DFT results

formula, space group, system, method, remark, a_iso(¹⁷O) [MHz], A_dip(¹⁷O) (A∥ = A_iso + 2A_dip) [MHz], quadrupolar coupling constant χ of oxygen-17 [MHz], atomic spin population (Voronoi partitioning) [electrons]
HfO2, Pca21, "N on O's site next to a vacancy of O, charge 0, spin 1/2, on the O site with 3 Hf at a mean 2.10 Å and the O site with 4 Hf at a mean 2.18 Å, about C1 symmetry, nucleus: O with 3 Hf at 2.06 to 2.15 Å, 2.1 Å from the atom with the most spin", DD-PBE0 on HSE06 geometries, the electron may be partly the host's own, -11.3, -3.18, 1.19, 0.046
low quartz (SiO2), -, "Ge_Si, charge -1, spin 1/2, about C1 symmetry, nucleus: O with 1 Si at 1.59 Å and 1 Ge at 1.80 Å, 1.8 Å from the atom with the most spin", DD-PBE0 on HSE06 geometries, "a lower, rearranged state exists", -39.4, -4.51, -5.86, 0.027